Calculated properties

| compound | symmetry | case | method | remark | result | measured |
|---|---|---|---|---|---|---|
| cubic Laves phase Ir2Y | - | - | PBEsol | - | calculated energy gap 0.00 eV | band gap = 0 eV (a metal, no gap) |
| MoWSeTe2S | P3m1 | (0001) in-plane biaxial strain of +0.5% | PBEsol | - | calculated minimum direct energy gap 0.773 eV | - |
| FeCdO2 | P4/mmm | - | LDA | - | net spin moment 0.75 μ_B/atom | - |
| CoCuAl | F-43m | +1.5% biaxial strain in the (111) plane | SCAN | doubtful: the cells may be in different spin or electronic states, so their differences needn't come from the stated change | net spin moment 0.54 μ_B/atom | - |